Relaxed structures from a DFT study of Mg on Hf's site next to Sn on Hf's site in HfO2 (P21/c)

They can include metastable forms and reference structures, such as a clean host or a free molecule. Learned potentials proposed many of the starting structures, and made any amorphous part.

A periodic cell (Hf46MgO96Sn), relaxed in HSE06:
144
Lattice="-4.2463 10.3485 -5.2284 4.2463 10.3485 5.2284 11.134 -5.1742 -5.2284" pbc="T T T"
Sn 7.711 7.602 -9.03
O 6.344 6.498 -8.002
O 6.634 3.88 -7.771
O 6.715 9.102 -7.739
O 8.528 1.681 -7.065
O 3.454 6.845 -7.064
Hf 5.116 2.82 -6.753
Hf 5.174 7.93 -6.737
Hf -0.017 7.994 -6.747
Hf 7.329 0.211 -6.319
Mg 7.283 5.166 -6.337
Hf 2.217 5.398 -6.316
Hf 2.226 10.56 -6.318
Hf 7.342 10.581 -6.319
O 8.456 6.846 -6.156
O 9.048 -0.883 -6.015
O 9.071 4.236 -5.968
O 3.896 4.275 -6.004
O 3.93 9.443 -6.02
O -1.214 9.477 -5.989
O 9.081 9.521 -6.016
O 10.879 -3.845 -5.399
O 0.638 6.51 -5.35
O 5.761 1.307 -5.349
O 10.91 1.327 -5.347
O 5.769 6.515 -5.27
O 10.984 6.494 -5.326
O 0.638 11.676 -5.33
O 5.763 11.695 -5.349
O 10.899 11.693 -5.335
O 6.203 3.813 -5.096
O 1.11 9.025 -5.104
O 6.251 9.056 -5.131
O 8.376 6.417 -4.767
O 8.094 0.919 -4.447
O 2.954 6.07 -4.441
O -2.218 11.237 -4.37
O 2.961 11.246 -4.442
O 8.088 11.264 -4.448
Hf 9.857 4.91 -4.196
Hf 4.686 4.976 -4.16
Hf 4.659 10.142 -4.153
Hf 9.771 -0.201 -4.134
Hf -0.472 10.147 -4.118
Hf 9.782 10.156 -4.124
Hf 9.824 15.308 -4.122
Hf 6.88 2.388 -3.71
Hf 12.041 2.36 -3.693
Hf 12.043 7.525 -3.692
Hf 1.768 7.551 -3.702
Hf 6.85 7.592 -3.734
Hf 1.761 12.72 -3.692
Hf 6.894 12.73 -3.699
Hf 12.009 12.74 -3.687
O 8.623 -1.695 -3.39
O 3.469 3.494 -3.376
O 8.549 3.588 -3.371
O -1.645 8.644 -3.401
O 3.482 8.652 -3.393
O 8.567 8.715 -3.378
O 3.452 13.852 -3.387
O 8.568 13.858 -3.396
O -1.717 13.693 -3.262
O 5.328 1.259 -2.728
O 10.445 1.266 -2.733
O 0.218 6.425 -2.739
O 5.327 6.444 -2.702
O 10.47 6.413 -2.746
O 0.171 11.613 -2.696
O 5.321 11.602 -2.733
O 10.449 11.591 -2.721
O 5.344 16.793 -2.728
O 5.806 -1.257 -2.492
O 0.674 3.919 -2.497
O 5.789 3.922 -2.481
O 10.935 3.899 -2.507
O 0.676 9.097 -2.495
O 5.818 9.075 -2.52
O 10.921 9.07 -2.493
O 0.633 14.26 -2.477
O 5.786 14.27 -2.498
O 7.729 6.727 -2.016
O 2.525 1.69 -1.82
O 7.658 1.697 -1.838
O 12.775 1.717 -1.821
O 2.528 6.864 -1.807
O 12.78 6.865 -1.831
O 2.524 12.048 -1.832
O 7.656 12.029 -1.838
O 2.532 17.213 -1.834
Hf -0.909 2.804 -1.553
Hf 9.358 7.955 -1.557
Hf 4.225 2.797 -1.521
Hf 9.346 2.82 -1.528
Hf -0.921 7.986 -1.522
Hf 4.235 7.959 -1.522
Hf 4.233 13.156 -1.524
Hf -0.863 13.158 -1.406
Hf 1.324 0.213 -1.092
Hf 1.331 5.391 -1.094
Hf 6.457 5.384 -1.093
Hf 11.59 5.381 -1.083
Hf 1.366 10.553 -1.093
Hf 6.473 10.562 -1.094
Hf 1.337 15.754 -1.075
O 13.301 4.285 -0.781
O 8.14 9.389 -0.765
O 3.065 9.46 -0.796
O 3.029 14.63 -0.787
O 3 4.231 -0.719
O 8.136 4.255 -0.747
O 4.866 6.468 -0.094
O 10.02 6.499 -0.125
O 4.904 11.67 -0.127
O 0.214 3.838 0.099
O 5.345 3.844 0.14
O 10.479 3.858 0.112
O 0.283 9.017 0.133
O 5.373 8.995 0.104
O 10.494 9.012 0.118
O 0.23 14.187 0.132
O 5.354 14.192 0.115
O 0.239 19.377 0.103
O 7.245 6.127 0.731
O 2.064 6.006 0.827
O 12.353 6.072 0.783
O 2.122 11.229 0.795
O 7.223 11.24 0.775
O 2.082 16.414 0.785
Hf 3.761 4.919 1.125
Hf 8.917 4.967 1.089
Hf 3.812 10.128 1.083
Hf 8.923 10.121 1.085
Hf 3.792 15.318 1.084
Hf 6.016 7.542 1.529
Hf 11.169 7.545 1.529
Hf 6.032 12.724 1.523
O 2.623 8.629 1.813
O 2.599 13.828 1.817
O 7.711 8.67 1.856
O 4.45 6.42 2.504
O 4.461 11.606 2.48
O 4.929 9.092 2.73
Hf 3.354 7.982 3.706

A periodic cell (Hf46MgO96Sn, charge -2), relaxed in HSE06:
144
Lattice="-4.2463 10.3485 -5.2284 4.2463 10.3485 5.2284 11.134 -5.1742 -5.2284" pbc="T T T"
Hf 7.769 7.509 -8.888
O 6.113 6.51 -8.052
O 6.661 3.91 -7.755
O 6.679 9.111 -7.729
O 8.529 1.699 -7.056
O 8.503 6.894 -7.064
O 3.376 6.89 -7.05
Hf 5.141 2.843 -6.757
Hf 5.148 7.922 -6.76
Hf -0.021 7.981 -6.759
Hf 7.342 0.223 -6.316
Mg 7.41 5.328 -6.251
Hf 2.181 5.399 -6.337
Hf 2.235 10.553 -6.312
Hf 7.34 10.562 -6.318
O 3.88 4.298 -6.061
O 9.052 -0.886 -6.024
O 9.103 4.26 -5.998
O 3.934 9.446 -6.015
O -1.191 9.48 -6.037
O 9.063 9.489 -6.023
O 10.911 -3.854 -5.377
O 5.773 1.324 -5.354
O 0.623 6.512 -5.352
O 10.897 1.336 -5.34
O 5.7 6.525 -5.307
O 10.914 6.507 -5.339
O 0.659 11.683 -5.342
O 5.771 11.671 -5.344
O 10.89 11.695 -5.338
O 6.168 3.83 -5.06
O 1.113 9.015 -5.111
O 6.271 9.016 -5.121
O -2.151 11.237 -4.46
O 8.087 0.889 -4.439
O 2.912 6.052 -4.444
O 8.11 6.069 -4.385
O 2.964 11.214 -4.421
O 8.089 11.232 -4.432
Sn 4.664 5.026 -4.244
Hf 9.756 4.956 -4.174
Hf 4.683 10.11 -4.151
Hf 9.794 -0.218 -4.137
Hf -0.457 10.133 -4.142
Hf 9.801 10.131 -4.133
Hf 9.816 15.322 -4.115
Hf 6.88 2.39 -3.698
Hf 12.029 2.384 -3.7
Hf 1.763 7.545 -3.694
Hf 6.911 7.495 -3.737
Hf 12.022 7.543 -3.7
Hf 1.767 12.714 -3.691
Hf 6.91 12.717 -3.698
Hf 12.007 12.755 -3.685
O 8.585 -1.68 -3.408
O 3.538 3.511 -3.408
O 8.614 3.451 -3.395
O -1.628 8.634 -3.423
O 3.487 8.627 -3.408
O 8.614 8.645 -3.409
O -1.648 13.826 -3.412
O 3.485 13.805 -3.414
O 8.59 13.834 -3.413
O 5.333 1.243 -2.731
O 10.461 1.262 -2.73
O 0.212 6.414 -2.734
O 5.323 6.356 -2.737
O 10.466 6.438 -2.722
O 0.203 11.596 -2.729
O 5.33 11.598 -2.734
O 10.452 11.599 -2.727
O 5.313 16.78 -2.738
O 5.796 -1.259 -2.497
O 0.687 3.915 -2.498
O 10.934 3.915 -2.495
O 0.682 9.092 -2.498
O 5.795 9.08 -2.5
O 10.933 9.089 -2.49
O 0.671 14.26 -2.488
O 5.788 14.266 -2.505
O 5.875 3.852 -2.407
O 2.545 1.723 -1.845
O 7.664 1.683 -1.81
O 12.777 1.717 -1.814
O 2.517 6.884 -1.812
O 7.614 6.898 -1.798
O 12.787 6.874 -1.822
O 2.521 12.051 -1.815
O 7.653 12.058 -1.824
O 2.51 17.233 -1.816
Hf -0.883 2.804 -1.524
Hf 4.262 2.825 -1.523
Hf 9.364 2.797 -1.532
Hf -0.907 7.998 -1.511
Hf 4.236 7.97 -1.531
Hf 9.35 7.969 -1.535
Hf -0.963 13.113 -1.534
Hf 4.228 13.146 -1.529
Hf 1.344 0.234 -1.105
Hf 1.331 5.387 -1.079
Hf 6.461 5.37 -1.088
Hf 11.588 5.389 -1.09
Hf 1.328 10.556 -1.077
Hf 6.469 10.567 -1.102
Hf 1.315 15.732 -1.077
O 3.051 4.298 -0.785
O 8.186 4.296 -0.791
O 13.302 4.298 -0.795
O 3.064 9.471 -0.8
O 8.176 9.473 -0.8
O 3.041 14.643 -0.802
O 4.893 6.509 -0.115
O 10.002 6.5 -0.12
O 4.905 11.685 -0.125
O 0.23 3.843 0.116
O 5.358 3.849 0.147
O 10.493 3.838 0.115
O 0.295 9.019 0.122
O 5.374 9.019 0.114
O 10.484 9.012 0.114
O 0.235 14.199 0.135
O 5.351 14.198 0.111
O 0.251 19.381 0.098
O 7.201 6.041 0.81
O 2.081 6.062 0.799
O 12.314 6.052 0.789
O 2.1 11.24 0.793
O 7.216 11.238 0.786
O 2.069 16.403 0.797
Hf 3.787 4.952 1.104
Hf 8.92 4.954 1.082
Hf 3.809 10.141 1.082
Hf 8.928 10.137 1.082
Hf 3.779 15.315 1.089
Hf 6.019 7.54 1.524
Hf 11.154 7.549 1.527
Hf 6.06 12.751 1.518
O 2.621 8.649 1.818
O 7.731 8.641 1.809
O 2.608 13.819 1.822
O 4.446 6.433 2.503
O 4.476 11.619 2.477
O 4.932 9.1 2.722
Hf 3.354 7.992 3.707

A periodic cell (Hf46MgO96Sn, charge -4), relaxed in HSE06:
144
Lattice="-4.2463 10.3485 -5.2284 4.2463 10.3485 5.2284 11.134 -5.1742 -5.2284" pbc="T T T"
Hf 7.718 7.494 -8.936
O 5.925 6.566 -8.184
O 6.651 3.94 -7.773
O 6.641 9.156 -7.75
O 8.103 6.895 -7.082
O 8.517 1.701 -7.049
O 3.363 6.905 -7.024
Hf 5.147 2.848 -6.768
Hf 5.177 7.91 -6.769
Hf -0.036 7.953 -6.759
Hf 7.326 0.219 -6.321
Hf 2.214 5.398 -6.303
Hf 2.237 10.549 -6.306
Hf 7.317 10.591 -6.305
Mg 7.397 5.262 -6.195
O 9.02 -0.903 -6.019
O 3.915 4.307 -6.034
O 9.145 4.29 -5.997
O 3.939 9.442 -6.019
O -1.189 9.458 -6.048
O 9.03 9.649 -6
O 10.915 -3.864 -5.403
O 5.752 1.311 -5.358
O 0.653 11.67 -5.379
O 10.879 1.3 -5.342
O 0.638 6.509 -5.339
O 5.707 6.508 -5.308
O 5.74 11.692 -5.339
O 10.889 11.723 -5.33
O 6.216 3.794 -5.113
O 11.072 6.31 -5.105
O 1.126 9 -5.106
O 6.269 9.022 -5.121
O 8.073 0.889 -4.446
O 2.943 6.028 -4.413
O -2.15 11.21 -4.437
O 2.982 11.218 -4.445
O 8.052 11.265 -4.387
O 8.115 6.046 -4.346
Hf 4.714 4.978 -4.18
Hf 4.678 10.115 -4.156
Hf 9.781 -0.217 -4.136
Hf 9.798 4.962 -4.148
Hf -0.433 10.105 -4.142
Hf 9.801 10.143 -4.14
Hf 9.784 15.321 -4.133
Hf 6.89 2.375 -3.721
Hf 12.034 2.368 -3.704
Hf 1.771 7.533 -3.68
Hf 6.92 7.504 -3.744
Hf 12.03 7.544 -3.694
Hf 1.762 12.721 -3.686
Hf 6.886 12.734 -3.686
Hf 12.018 12.756 -3.695
O -1.718 13.834 -3.518
O 8.536 -1.643 -3.395
O 8.608 3.426 -3.405
O 3.51 3.453 -3.433
O -1.625 8.633 -3.406
O 3.49 8.627 -3.406
O 8.616 8.644 -3.415
O 3.543 13.77 -3.44
O 8.569 13.848 -3.4
O 0.386 11.43 -2.81
O 5.335 1.254 -2.748
O 10.436 1.292 -2.74
O 0.223 6.387 -2.723
O 5.327 6.424 -2.716
O 10.435 6.461 -2.65
O 5.332 11.601 -2.728
O 10.45 11.617 -2.729
O 0.853 14.377 -2.653
O 5.305 16.775 -2.718
O 5.768 -1.256 -2.483
O 0.708 3.898 -2.489
O 5.822 3.926 -2.521
O 10.92 3.937 -2.5
O 0.697 9.007 -2.473
O 5.801 9.099 -2.505
O 5.805 14.285 -2.486
O 10.907 9.09 -2.44
O 2.539 1.71 -1.82
O 7.637 1.703 -1.813
O 12.735 1.774 -1.794
O 2.534 6.874 -1.806
O 7.606 6.918 -1.787
O 12.791 6.866 -1.824
O 2.552 12.067 -1.812
O 7.641 12.084 -1.796
O 2.495 17.213 -1.821
Hf -0.885 2.81 -1.53
Hf 4.252 2.804 -1.546
Hf 9.349 2.805 -1.54
Hf -0.895 7.989 -1.495
Hf 4.254 7.971 -1.53
Hf 9.347 7.971 -1.519
Sn -1.202 13.015 -1.508
Hf 4.233 13.153 -1.525
Hf 1.349 0.216 -1.095
Hf 1.337 5.38 -1.077
Hf 6.451 5.389 -1.092
Hf 11.56 5.404 -1.084
Hf 1.356 10.56 -1.071
Hf 6.473 10.572 -1.103
Hf 1.277 15.682 -1.084
O 3.065 4.307 -0.826
O 8.175 4.314 -0.814
O 13.284 4.313 -0.801
O 3.081 9.466 -0.8
O 8.177 9.491 -0.8
O 3.054 14.654 -0.805
O 4.888 6.499 -0.104
O 9.968 6.511 -0.093
O 4.931 11.687 -0.129
O 0.189 3.847 0.091
O 5.368 3.818 0.05
O 10.476 3.847 0.111
O 0.317 8.942 0.112
O 5.39 9.003 0.109
O 10.47 9.011 0.139
O 5.36 14.197 0.122
O 0.246 19.386 0.092
O 0.356 14.328 0.3
O 7.189 6.027 0.806
O 12.259 6.044 0.784
O 2.083 6.064 0.795
O 7.2 11.208 0.813
O 2.244 11.324 0.771
O 2.113 16.455 0.786
Hf 3.799 4.913 1.103
Hf 8.914 4.959 1.089
Hf 3.822 10.139 1.081
Hf 8.914 10.128 1.091
Hf 3.773 15.32 1.083
Hf 5.998 7.519 1.541
Hf 11.141 7.554 1.548
Hf 6.037 12.734 1.524
O 7.727 8.612 1.801
O 2.614 8.667 1.818
O 2.634 13.831 1.842
O 4.387 6.458 2.511
O 4.486 11.603 2.489
O 4.941 9.091 2.726
Hf 3.346 7.993 3.707

A periodic cell (Hf46MgO96Sn), relaxed in DD-r2SCAN (22% exact exchange):
144
Lattice="-4.2408 10.328 -5.2028 4.2408 10.328 5.2028 11.0645 -5.164 -5.2028" pbc="T T T"
Sn 7.645 7.588 -8.985
O 6.288 6.484 -7.954
O 6.585 3.876 -7.734
O 6.671 9.081 -7.708
O 8.452 1.699 -7.013
O 3.402 6.851 -7.014
Hf 5.075 2.813 -6.719
Hf 5.13 7.912 -6.705
Hf -0.036 7.976 -6.712
Hf 7.273 0.21 -6.289
Mg 7.23 5.163 -6.308
Hf 2.185 5.385 -6.284
Hf 2.195 10.537 -6.287
Hf 7.287 10.557 -6.29
O 8.377 6.857 -6.11
O 9 -0.861 -6.004
O 3.871 4.284 -5.991
O 9.023 4.253 -5.962
O 3.905 9.442 -6.006
O -1.215 9.478 -5.975
O 9.032 9.52 -6.005
O 10.804 -3.832 -5.361
O 5.71 1.308 -5.318
O 10.833 1.328 -5.316
O 0.612 6.5 -5.318
O 10.907 6.485 -5.297
O 0.613 11.656 -5.3
O 5.712 11.674 -5.318
O 10.823 11.674 -5.304
O 5.717 6.504 -5.244
O 6.166 3.808 -5.075
O 1.095 9.007 -5.084
O 6.21 9.037 -5.11
O 8.304 6.384 -4.734
O 8.03 0.902 -4.41
O 2.913 6.041 -4.402
O 2.92 11.206 -4.403
O 8.022 11.222 -4.411
O -2.232 11.205 -4.333
Hf 9.799 4.905 -4.178
Hf 9.714 -0.197 -4.115
Hf 4.652 4.969 -4.139
Hf -0.482 10.132 -4.098
Hf 4.626 10.125 -4.132
Hf 9.724 10.14 -4.104
Hf 9.766 15.283 -4.098
Hf 6.832 2.387 -3.692
Hf 11.97 2.359 -3.675
Hf 1.746 7.54 -3.684
Hf 11.971 7.515 -3.674
Hf 6.805 7.579 -3.719
Hf 1.741 12.699 -3.673
Hf 6.848 12.708 -3.681
Hf 11.938 12.719 -3.669
O 8.585 -1.71 -3.392
O 3.454 3.47 -3.375
O 8.505 3.57 -3.368
O -1.632 8.608 -3.404
O 3.467 8.617 -3.392
O 8.528 8.68 -3.38
O 3.437 13.809 -3.384
O 8.531 13.811 -3.397
O -1.713 13.655 -3.256
O 5.286 1.255 -2.71
O 10.379 1.261 -2.714
O 0.201 6.413 -2.72
O 5.287 6.43 -2.686
O 10.404 6.398 -2.73
O 0.156 11.591 -2.679
O 5.279 11.579 -2.714
O 10.383 11.568 -2.703
O 5.302 16.76 -2.71
O 5.776 -1.252 -2.485
O 0.669 3.915 -2.489
O 5.758 3.917 -2.472
O 10.88 3.893 -2.5
O 0.671 9.083 -2.488
O 5.787 9.06 -2.509
O 10.867 9.055 -2.486
O 0.628 14.233 -2.469
O 5.757 14.244 -2.49
O 7.676 6.726 -1.993
O 2.492 1.706 -1.794
O 7.602 1.711 -1.814
O 12.692 1.735 -1.794
O 2.495 6.87 -1.78
O 12.696 6.874 -1.803
O 2.492 12.045 -1.803
O 7.601 12.022 -1.814
O 2.499 17.199 -1.806
Hf -0.908 2.797 -1.545
Hf 4.2 2.789 -1.512
Hf 9.297 2.812 -1.519
Hf 4.21 7.942 -1.513
Hf 9.309 7.936 -1.55
Hf -0.919 7.969 -1.517
Hf 4.209 13.128 -1.515
Hf -0.863 13.13 -1.402
Hf 1.311 0.212 -1.085
Hf 1.317 5.378 -1.087
Hf 6.418 5.37 -1.085
Hf 11.53 5.368 -1.078
Hf 1.354 10.53 -1.089
Hf 6.434 10.539 -1.089
Hf 1.324 15.72 -1.069
O 8.104 4.262 -0.754
O 13.248 4.299 -0.795
O 8.107 9.386 -0.776
O 3.061 9.463 -0.809
O 3.025 14.622 -0.799
O 2.994 4.24 -0.729
O 4.833 6.458 -0.088
O 9.965 6.489 -0.12
O 4.871 11.65 -0.12
O 0.219 3.828 0.095
O 5.323 3.836 0.136
O 10.435 3.849 0.107
O 0.286 8.998 0.126
O 5.352 8.976 0.101
O 10.449 8.994 0.112
O 0.235 14.158 0.127
O 5.334 14.163 0.11
O 0.244 19.338 0.1
O 7.199 6.099 0.745
O 2.039 5.976 0.841
O 12.282 6.041 0.797
O 2.097 11.185 0.811
O 7.176 11.202 0.787
O 2.057 16.361 0.801
Hf 3.744 4.913 1.122
Hf 8.879 4.961 1.085
Hf 3.797 10.112 1.079
Hf 8.883 10.104 1.081
Hf 3.777 15.292 1.08
Hf 5.987 7.531 1.523
Hf 11.116 7.534 1.521
Hf 6.004 12.703 1.516
O 2.629 8.591 1.786
O 7.689 8.638 1.834
O 2.606 13.78 1.791
O 4.427 6.405 2.497
O 4.438 11.582 2.476
O 4.917 9.077 2.713
Hf 3.349 7.964 3.69

A periodic cell (Hf46MgO96Sn, charge -2), relaxed in DD-r2SCAN (22% exact exchange):
144
Lattice="-4.2408 10.328 -5.2028 4.2408 10.328 5.2028 11.0645 -5.164 -5.2028" pbc="T T T"
Hf 7.702 7.496 -8.842
O 6.054 6.491 -8.003
O 6.612 3.905 -7.72
O 6.628 9.094 -7.696
O 8.453 1.714 -7.004
O 3.325 6.895 -6.998
O 8.424 6.898 -7.007
Hf 5.098 2.836 -6.722
Hf 5.102 7.904 -6.724
Hf -0.04 7.962 -6.726
Hf 7.285 0.218 -6.285
Hf 2.153 5.385 -6.304
Hf 2.201 10.53 -6.282
Hf 7.283 10.537 -6.287
Mg 7.349 5.315 -6.219
O 9.004 -0.866 -6.011
O 3.857 4.307 -6.043
O 9.052 4.274 -5.986
O 3.908 9.448 -6.002
O -1.189 9.479 -6.024
O 9.014 9.491 -6.012
O 10.834 -3.846 -5.344
O 5.723 1.325 -5.323
O 10.82 1.335 -5.308
O 0.599 6.5 -5.319
O 5.649 6.512 -5.275
O 10.837 6.494 -5.307
O 0.632 11.662 -5.311
O 5.719 11.651 -5.312
O 10.814 11.673 -5.306
O 1.099 8.994 -5.091
O 6.229 8.995 -5.101
O 6.129 3.824 -5.041
O 8.019 0.868 -4.401
O 2.878 6.021 -4.403
O -2.167 11.196 -4.421
O 2.921 11.174 -4.382
O 8.02 11.189 -4.393
O 8.037 6.032 -4.341
Hf 9.695 4.95 -4.153
Sn 4.633 5.014 -4.219
Hf 9.735 -0.215 -4.115
Hf -0.465 10.116 -4.121
Hf 4.648 10.094 -4.129
Hf 9.742 10.114 -4.113
Hf 9.757 15.294 -4.093
Hf 6.834 2.389 -3.683
Hf 11.956 2.382 -3.682
Hf 1.743 7.531 -3.676
Hf 6.861 7.484 -3.718
Hf 11.95 7.531 -3.682
Hf 1.744 12.693 -3.673
Hf 6.863 12.696 -3.68
Hf 11.936 12.733 -3.667
O 8.545 -1.695 -3.407
O 8.576 3.422 -3.396
O 3.52 3.488 -3.409
O -1.617 8.598 -3.423
O 3.472 8.591 -3.408
O 8.574 8.608 -3.41
O -1.636 13.776 -3.411
O 3.471 13.759 -3.414
O 8.551 13.787 -3.413
O 5.291 1.242 -2.713
O 10.395 1.257 -2.711
O 5.278 6.345 -2.718
O 0.196 6.4 -2.715
O 10.399 6.423 -2.705
O 0.187 11.571 -2.71
O 5.288 11.574 -2.715
O 10.385 11.574 -2.709
O 5.271 16.745 -2.719
O 5.765 -1.253 -2.49
O 0.681 3.909 -2.49
O 10.878 3.909 -2.488
O 0.677 9.076 -2.491
O 5.765 9.065 -2.494
O 10.877 9.073 -2.484
O 0.666 14.233 -2.481
O 5.758 14.24 -2.496
O 5.837 3.855 -2.411
O 2.513 1.737 -1.82
O 7.604 1.702 -1.783
O 12.694 1.733 -1.787
O 2.485 6.888 -1.785
O 7.556 6.906 -1.771
O 12.704 6.88 -1.796
O 2.489 12.046 -1.789
O 7.595 12.053 -1.798
O 2.478 17.218 -1.79
Hf -0.883 2.794 -1.516
Hf 4.236 2.816 -1.516
Hf 9.313 2.788 -1.523
Hf -0.907 7.981 -1.503
Hf 4.213 7.95 -1.523
Hf 9.3 7.95 -1.527
Hf -0.962 13.084 -1.524
Hf 4.204 13.117 -1.52
Hf 1.332 0.23 -1.098
Hf 1.318 5.373 -1.073
Hf 6.422 5.358 -1.083
Hf 11.525 5.374 -1.085
Hf 1.317 10.532 -1.073
Hf 6.432 10.543 -1.097
Hf 1.303 15.697 -1.072
O 3.044 4.307 -0.797
O 8.155 4.308 -0.805
O 13.247 4.308 -0.807
O 3.059 9.471 -0.813
O 8.147 9.474 -0.813
O 3.036 14.634 -0.815
O 4.86 6.497 -0.108
O 9.946 6.489 -0.114
O 4.873 11.664 -0.118
O 0.235 3.832 0.113
O 5.338 3.839 0.138
O 10.446 3.828 0.11
O 0.298 8.998 0.117
O 5.353 8.999 0.108
O 10.439 8.993 0.108
O 0.238 14.168 0.128
O 5.33 14.168 0.106
O 0.256 19.34 0.093
O 2.058 6.029 0.814
O 7.154 6.01 0.823
O 12.242 6.021 0.803
O 2.078 11.198 0.806
O 7.169 11.197 0.799
O 2.047 16.351 0.81
Hf 3.772 4.945 1.1
Hf 8.879 4.948 1.078
Hf 3.794 10.123 1.077
Hf 8.888 10.12 1.077
Hf 3.764 15.287 1.085
Hf 5.992 7.528 1.517
Hf 11.101 7.537 1.519
Hf 6.032 12.729 1.51
O 2.626 8.612 1.793
O 7.711 8.605 1.784
O 2.613 13.772 1.796
O 4.424 6.418 2.496
O 4.453 11.593 2.471
O 4.921 9.084 2.704
Hf 3.348 7.973 3.69

A periodic cell (Hf46MgO96Sn, charge -4), relaxed in DD-r2SCAN (22% exact exchange):
144
Lattice="-4.2408 10.328 -5.2028 4.2408 10.328 5.2028 11.0645 -5.164 -5.2028" pbc="T T T"
Hf 7.645 7.483 -8.894
O 5.865 6.546 -8.142
O 6.602 3.937 -7.738
O 6.59 9.144 -7.722
O 8.439 1.722 -6.995
O 3.317 6.911 -6.974
O 8 6.922 -7.018
Hf 5.105 2.841 -6.734
Sn 9.837 7.827 -6.698
Hf -0.052 7.937 -6.724
Hf 5.138 7.893 -6.735
Hf 7.269 0.216 -6.29
Hf 2.185 5.386 -6.273
Hf 2.207 10.527 -6.276
Hf 7.262 10.568 -6.279
Mg 7.338 5.254 -6.166
O 8.974 -0.878 -6.009
O 3.891 4.316 -6.022
O 9.097 4.314 -5.992
O 3.917 9.443 -6.008
O -1.186 9.461 -6.034
O 8.991 9.656 -6.001
O 10.84 -3.855 -5.373
O 5.702 1.312 -5.327
O 10.805 1.301 -5.311
O 0.616 6.5 -5.307
O 5.656 6.498 -5.278
O 0.628 11.649 -5.347
O 5.693 11.671 -5.31
O 10.816 11.704 -5.298
O 6.179 3.788 -5.094
O 11.008 6.294 -5.072
O 1.113 8.983 -5.085
O 6.231 9.004 -5.104
O 8.005 0.867 -4.407
O 2.904 5.997 -4.375
O -2.167 11.173 -4.393
O 2.944 11.18 -4.408
O 8.042 6.01 -4.305
O 7.985 11.215 -4.349
Hf 4.681 4.97 -4.159
Hf 9.722 -0.21 -4.118
Hf 9.737 4.957 -4.129
Hf -0.441 10.09 -4.119
Hf 4.646 10.099 -4.136
Hf 9.744 10.126 -4.121
Hf 9.724 15.292 -4.116
Hf 6.845 2.376 -3.704
Hf 11.964 2.369 -3.685
Hf 1.751 7.522 -3.663
Hf 6.872 7.494 -3.728
Hf 11.96 7.533 -3.678
Hf 1.74 12.699 -3.665
Hf 6.841 12.71 -3.671
Hf 11.948 12.736 -3.677
O -1.706 13.783 -3.503
O 8.497 -1.658 -3.398
O 3.497 3.428 -3.431
O 8.573 3.397 -3.41
O -1.613 8.599 -3.407
O 3.477 8.592 -3.406
O 8.578 8.607 -3.421
O 3.526 13.728 -3.439
O 8.535 13.796 -3.405
O 0.373 11.406 -2.791
O 5.296 1.25 -2.728
O 10.373 1.288 -2.721
O 0.207 6.376 -2.703
O 5.287 6.409 -2.698
O 5.293 11.576 -2.712
O 10.386 11.591 -2.712
O 5.266 16.739 -2.699
O 10.368 6.445 -2.635
O 0.841 14.35 -2.637
O 5.741 -1.252 -2.476
O 0.704 3.895 -2.483
O 5.792 3.92 -2.511
O 10.866 3.932 -2.494
O 0.693 8.992 -2.466
O 5.774 9.082 -2.5
O 5.777 14.258 -2.481
O 10.852 9.073 -2.435
O 2.509 1.726 -1.794
O 7.582 1.721 -1.787
O 12.652 1.795 -1.766
O 2.506 6.877 -1.781
O 7.549 6.927 -1.762
O 12.709 6.873 -1.799
O 2.524 12.062 -1.788
O 7.586 12.079 -1.771
O 2.467 17.199 -1.797
Hf -0.883 2.802 -1.526
Hf 4.229 2.796 -1.535
Hf 9.302 2.798 -1.533
Hf -0.894 7.975 -1.488
Hf 4.231 7.951 -1.522
Hf 9.298 7.953 -1.511
Hf 4.211 13.125 -1.518
Hf 1.338 0.214 -1.09
Hf 1.326 5.368 -1.071
Hf 6.415 5.376 -1.088
Hf 11.499 5.391 -1.08
Hf 1.344 10.538 -1.067
Hf 6.438 10.548 -1.099
Hf 1.268 15.649 -1.078
O 3.058 4.313 -0.831
O 8.147 4.327 -0.829
O 13.232 4.325 -0.817
O 3.079 9.465 -0.813
O 8.151 9.494 -0.815
O 3.052 14.645 -0.817
O 4.857 6.487 -0.098
O 9.914 6.502 -0.088
O 4.903 11.666 -0.125
O 0.196 3.836 0.088
O 5.348 3.811 0.05
O 10.431 3.838 0.105
O 0.321 8.922 0.106
O 5.374 8.983 0.102
O 10.427 8.993 0.132
O 5.341 14.168 0.116
O 0.251 19.346 0.086
O 0.363 14.3 0.293
O 2.06 6.031 0.812
O 7.146 5.999 0.817
O 12.188 6.011 0.797
O 7.155 11.167 0.825
O 2.231 11.287 0.785
O 2.095 16.409 0.8
Hf 3.784 4.906 1.102
Hf 8.876 4.952 1.084
Hf 3.813 10.122 1.074
Hf 8.876 10.112 1.086
Hf 3.761 15.294 1.079
Hf 5.974 7.507 1.532
Hf 11.091 7.542 1.54
Hf 6.012 12.712 1.515
O 2.621 8.63 1.792
O 7.709 8.577 1.775
O 2.64 13.788 1.816
O 4.369 6.443 2.504
O 4.468 11.581 2.481
O 4.932 9.077 2.707
Hf 3.342 7.975 3.689
